Computed values

Calculations on Hg2GeSiAs4 (I-4) with r2SCAN meta-GGA yield a r2SCAN BTE mean free path Λ50 at 50% thermal conductivity accumulation at room temperature of 19.2 nm and a relative weight of four-phonon processes in the scattering of heat-conducting phonons at room temperature (r2SCAN Boltzmann transport) of 31.4 %. Calculations on cubic Ti₃CuAl₂N (Fd3̄m, no. 227) with r2SCAN meta-GGA yield a ρ of 4.92 g cm⁻³, an energy relative to the most stable decomposition products of -15 meV/atom, a cohesive energy of 5.20 eV per atom and a density of states at the Fermi level of 0.65 per eV per atom. Calculations on tetragonal Sr₂Ca₂Bi₂O (I4/mmm, no. 139) with r2SCAN meta-GGA yield a lattice thermal conductivity along the a axis at room temperature from the Boltzmann transport equation with r2SCAN of 3.32 W/mK, a b-axis lattice thermal conductivity at room temperature from the Boltzmann transport equation with r2SCAN of 3.32 W/mK, a lattice thermal conductivity κL in the c direction at room temperature from the phonon BTE with the r2SCAN functional of 1.24 W/mK, a r2SCAN BTE mean free path Λ50 at 50% thermal conductivity accumulation at room temperature of 25.7 nm, an isotopically pure average lattice thermal conductivity at room temperature (r2SCAN, BTE) of 2.63 W/mK and a relative weight of four-phonon processes in the scattering of heat-conducting phonons at room temperature (r2SCAN Boltzmann transport) of 16.6 %. Calculations on monoclinic Ga₈O₅(BO₄)(BO₃)₃ (Cm, no. 8) (temperature: 300, grain: 1) with r2SCAN meta-GGA yield a r2SCAN-BTE phonon thermal conductivity at room temperature, maximised over all directions of 7.18 W/mK, an isotopically pure average lattice thermal conductivity at room temperature (r2SCAN, BTE) of 5.33 W/mK, a relative weight of four-phonon processes in the scattering of heat-conducting phonons at room temperature (r2SCAN Boltzmann transport) of 8.0 %, a r2SCAN BTE mean free path Λ50 at 50% thermal conductivity accumulation at room temperature of 53.2 nm, a lattice thermal conductivity along the a axis at room temperature from the Boltzmann transport equation with r2SCAN of 4.73 W/mK and a b-axis lattice thermal conductivity at room temperature from the Boltzmann transport equation with r2SCAN of 7.18 W/mK. Calculations on tetragonal SiS₂ (I4̄2d, no. 122) with B3LYP yield a formation energy of -0.69 eV per atom. When SiS2 (Ibam) is measured, the formation enthalpy is -250.6 kJ/mol (298 K). With r2SCAN meta-GGA, we obtain for the (100) surface of tetragonal AcRh₂Sn₂ (P4/nmm, no. 129) an E_surf of 1.05 J/m². With Meep, on r2SCAN+U with the gap of HSE06, we obtain for monoclinic NiTeO₄ (P2₁/c, no. 14) a wire-grid extinction ratio (ER) at λ = 248 nm of 10.4 dB and a wire-grid transmittance T at λ = 248 nm of 67 %. With Boltzmann equation in r2SCAN, we obtain for orthorhombic K₂Zn₃SiAs₄ (C222, no. 21) a relative coherence contribution to the lattice thermal conductivity at room temperature (BTE, r2SCAN) of 14.92 %, a lattice thermal conductivity anisotropy ratio κ_max/κ_min at room temperature (BTE, r2SCAN) of 2.93, a κ_lat along the lowest-conductivity axis (T = 300 K, BTE, r²SCAN) of 0.61 W/mK, a r2SCAN average phonon linewidth-to-frequency ratio at room temperature of 3.8 % and an average κL (r2SCAN, 300 K) of 1.37 W/mK. Calculations on I-Cu₂WSe₄ with HSE06 hybrid DFT yield a calculated min. direct gap of 2.18 eV. Calculations on hexagonal Sc₄AsTe₃ (P6₃/mmc, no. 194) with r2SCAN+rVV10 yield an average volume per atom of 23.9 Å3/atom. Calculations on Fe2Al4Si5O18 (Cccm) with r2SCAN+U yield a formation energy of -2.99 eV per atom. Experimentally, it has a formation enthalpy of -8471 kJ/mol, or -3.0273 eV/atom (ferrocordierite, 298 K). Calculations on alpha-cristobalite GeO₂ (P4₁2₁2, no. 92) with r2SCAN meta-GGA yield a calculated Kane energy at the minimum direct band gap of 0.00 eV. With HSE06 hybrid DFT, we obtain for orthorhombic BaNb₂O₆ (Pbam, no. 55) (temperature: 300) a HSE06 κph(300 K) along the crystallographic c axis from the Peierls–Boltzmann equation of 6.28 W/mK. Calculations on monoclinic Ca₂LaRuO₆ (P2₁, no. 4) with HSE06 hybrid DFT yield a calculated min. direct gap of 2.88 eV. With r2SCAN meta-GGA, we obtain for Y2MgZn3 (P-3m1) a ρ of 5.32 g cm⁻³, an energy relative to the most stable decomposition products of 33 meV/atom, a cohesive energy of 2.75 eV per atom and a density of states at the Fermi level of 0.54 per eV per atom. Calculations on cubic GaMo₄Se₄S₄ (F4̄3m, no. 216) with r2SCAN meta-GGA (remark: the magnetic order is undecided) yield a largest atom-resolved magnetic moment of 0.18 μ_B, a magnetization of 0.05 T and a magnetic energy difference ΔE = E_other − EFM (lowest-energy other order) of 0.0 meV per magnetic atom.